Calculated properties

Q: What does BEEF-vdW + harmonic transition-state theory on rescaled rev-vdW-DF2 geometries and vibrations give for indiffusion of atomic nitrogen at the cobalt/silicon-terminated CoSi(100) surface (5.1 nitrogen adatoms per square nanometer (4 per cell), all left on the surface but the most weakly bound, which moves from its best buried site no deeper than 2.15 Å to its best site 2.15 to 4.3 Å deep) (remark: not checked against measurements; magnetic, but relaxed without spin; the saddle leads to a state with another adatom moved)?
A: The log₁₀(k/s⁻¹) at 200 °C is -13.2, the log₁₀(k/s⁻¹) at 300 °C is -8.6 and the log₁₀(k/s⁻¹) at 400 °C is -5.4.

Task: estimate the r2SCAN+rVV10 + harmonic transition-state theory on rescaled rev-vdW-DF2 geometries and vibrations result for outward diffusive transport of N at the mixed Si–Ti termination of TiSi(210) (axes b < c < a, 1.0 N atoms/nm², from its most stable site up to 2.15 Å deep to that on the surface) (remark: not checked against measurements; a lower route may have been missed).
Answer: log₁₀(k/s⁻¹) at 200 °C 4.9, log₁₀(k/s⁻¹) at 300 °C 6.4 and log₁₀(k/s⁻¹) at 400 °C 7.4